Computed values

NdMgGa (space group P-62m) by r²SCAN => interband ε2 (0.5 eV) 24, interband ε2 (0.75 eV) 42, interband ε2 (1 eV) 43, interband ε2 (1.25 eV) 40, interband ε2 (1.5 eV) 31, interband ε2 (2 eV) 27
Tl2Ca3Cl8 (space group C2/m) by r²SCAN+rVV10 => nearest neighbours (Ca–Cl) 2.69 Å, nearest neighbours (Tl–Cl) 3.10 Å
millerite-type NiSe by r²SCAN => net magnetic moment 0.00 μB/atom
Ag2PtO4 (space group C2/m) by r²SCAN => resistivity times mean free path along worst axis 196 ×10⁻¹⁶ Ω m², spin polarisation of current -99 %